formula  space group  case  functional  remark  result
Al2CTe  R3m  (11-20) surface, 11.0 Å film  DFT (PBEsol)  -  computed smallest direct gap 0.598 eV
TaNbO<sub>5</sub>  No. 11  (010)-oriented surface, d<sub>slab</sub> = 9.6 Å  DFT (PBEsol)  -  surface energy 0.81 J/m2
AlIn3S6  R3  -  MACE-MPA-0 (machine-learned potential)  -  formation energy -0.63 eV/atom
TaNb<sub>2</sub>N<sub>3</sub>  No. 187  neutral native N interstitial (N<sub>i</sub>), supercell size: 24 atoms, reference: pure elements  DFT (r2SCAN)  -  formation energy 5.27 eV
Ga<sub>4</sub>N<sub>3</sub>P  No. 156  Ge at the P position (Ge<sub>P</sub>), 1 out of 4  DFT (PBEsol)  doubtful: it includes the strain energy of another functional's geometry  substitution energy 1.02 eV
VCoAg  Imm2  (100) surface, 7.5 Å film  DFT (PBE)  doubtful  mean distance to the nearest neighbour 2.388 Å; distance between the film's outermost nuclei 6.628 Å; shortest distance between two atoms 2.179 Å
Ti3VSi4  Pmmm  -  DFT (r2SCAN)  -  density of states within about 0.4 eV of the Fermi level 0.588 states/eV per atom
ordered Cd<sub>0.5</sub>Zn<sub>0.5</sub>Se  No. 156  (11-20)-oriented surface, d<sub>slab</sub> = 8.4 Å  PBE0@PBE  -  ionization energy 6.86 eV